BeCdHgSe$_3$ in P3m1
functional: r2SCAN meta-GGA
elastic-constant Debye temperature T$_D$: 189.0 K

Ba2Ru3O8 in C2/m
functional: optB88-vdW
remark: doubtful: it includes the strain energy of another functional's geometry
ΔE$_f$: -1.86 eV/atom

Ba2BO3Br in P321
functional: r2SCAN meta-GGA
remark: doubtful: the cell is unstable against strain in DFT
second-order elastic constant C$_{11}$: -54.80 GPa
second-order elastic constant C$_{12}$: 130.3 GPa
second-order elastic constant C$_{13}$: 10.64 GPa
second-order elastic constant C$_{33}$: 27.65 GPa
second-order elastic constant C$_{44}$: 3.97 GPa

InSb in Pmna, uniaxial strain ε = +3% along [001]
functional: HSE06 hybrid DFT
remark: doubtful
strain energy E$_s$: 7.508 meV atom⁻¹